{"formula": "ErRhSn", "sg": "#189", "xc": "r²SCAN", "density [g/cm³]": 10.53, "energy above competing phases [meV/atom]": -78, "states at Fermi level [per eV per atom]": 0.54}
{"formula": "H2S3Cl3F3", "sg": "P1", "xc": "r2SCAN+D4", "formation energy [eV per atom]": -0.84}
{"formula": "LuMg3RbSe5", "sg": "#160", "xc": "r2SCAN+rVV10", "formation energy [eV per atom]": -1.65}
{"formula": "UFeCoSi2", "sg": "P4/nmm", "case": "no spin", "xc": "r²SCAN", "volume [Å³ per atom]": 14.1}